Computed values

| Formula | Space group | System | Method | Result |
|---|---|---|---|---|
| Co2Rh | Pnma | (013) surface plane | PBEsol | specific surface energy 2.66 J/m^2 |
| CuSb | P63/mmc | - | r2SCAN+rVV10 | net magnetization 0.00 μB per atom |
| TiSi2O5 | Immm | - | r2SCAN+U | largest site-resolved magnetic moment 0.88 μ_B; saturation magnetisation μ_0M_s 0.00 T; energy change from FM to the most stable non-FM ordering -157 meV per magnetic atom |
| BaClF5 | I4/mcm | (101) surface plane | r2SCAN | specific surface energy 0.16 J/m^2 |